- tetragonal Na$_2$InAlS$_4$ in I$\bar{4}$: GW (G₀W₀@r²SCAN) theoretical band gap 4.48 eV
- TaTi2Al4 in I4/mmm: r2SCAN meta-GGA density of states within about 0.2 eV of the Fermi level 0.526 states/eV per atom
- triclinic LaYO$_4$ in P1, +1.5% (010) biaxial strain: PET-OMAD-S+D3(BJ) (machine-learned potential) volume 14.2 Å³ per atom
- monoclinic Y$_2$ScN$_2$ in Cm: r²SCAN+rVV10 energy of formation -1.63 eV per atom
- VCl2 in C2/m, +4.5% shear strain between [010] and [001]: r²SCAN+D3(BJ) mean distance to the nearest neighbour 2.472 Å, shortest distance from Cl to its first shell of neighbours 2.472 Å, longest distance from Cl to its first shell of neighbours 2.481 Å
- LiCuGa2Se4 in I-42m: HSE06 hybrid DFT (remark: without LO-TO splitting) top optical phonon 374 cm⁻¹
- rhombohedral AlGa in R$\bar{3}$m, with the lattice vectors of MgGa: r2SCAN meta-GGA theoretical band gap 0.00 eV
- MgMoSe4 in C2/c, -1.5% biaxial strain in the (010) plane: rVV10 lowest optical phonon at the zone centre (negative if imaginary) -43.13 cm⁻¹
- monoclinic AlSeI in C2/m: DFT-LDA (remark: doubtful: it includes the strain energy of another functional's geometry) energy of formation -0.88 eV per atom
- BaZnO2 in Cmcm: GLLB-SC theoretical band gap 4.39 eV
- 1T-tin(IV) selenide in P$\bar{3}$m1: PET-OMat-S+D3(BJ) (machine-learned potential) lowest optical phonon at the zone centre (negative if imaginary) 118.5 cm⁻¹
- trigonal InCdBiBr$_6$ in P312: r²SCAN+SOC hole mass (harmonic mean over directions) 0.670 m_e
- Ta3V2CN4 in P-6m2: PET-OMat-S (machine-learned potential) (remark: without LO-TO splitting) top optical phonon 673 cm⁻¹
- orthorhombic MgHg$_3$Se$_2$Te$_2$ in Cmm2: DFT (PBEsol) energy of formation -0.37 eV per atom
- monoclinic Pb$_2$HgSn$_3$S$_6$ in C2/m: HSEsol mean electron mass 0.16 electron masses
- trigonal GaSnSb in P$\bar{3}$m1: DFT (PBEsol) (remark: without LO-TO splitting) top optical phonon 238 cm⁻¹